First-principles data

| crystal | system | functional | result |
|---|---|---|---|
| SiH4 adsorbate on the clean (111) surface of nickel | coverage 1.20 per nm², reacted: split into SiH3 (on Ni) and H (on Ni), 1 Si-H bond opened | rev-vdW-DF2 | shortest Si_ads–Ni_surf bond distance 2.19 Å |
| SiH3Cl adsorbed on Ni-terminated δ-Ni2Si(100) (axes b < a < c) | - | rev-vdW-DF2 | smallest bond length between Si of the adsorbate and Ni of the surface 2.20 Å; smallest bond length between H of the adsorbate and Ni of the surface 1.55 Å; smallest bond length between Cl of the adsorbate and Ni of the surface 2.40 Å; longest intra-adsorbate Si-H bond length 1.76 Å; intra-adsorbate Si–Cl bond length 2.19 Å |